Simulation summary

SiTi (Pnma), suspended 1.02 nm diameter [010]-oriented nanowire, modeled as a periodic Ti₁₀Si₁₀ cell of 20 atoms by r²SCAN (remark: magnetic here, unlike the bulk, perhaps spuriously) => mean change in bond length after relaxation, relative to the as-cut structure -0.4 %, maximum internuclear distance across the wire 9.1 Å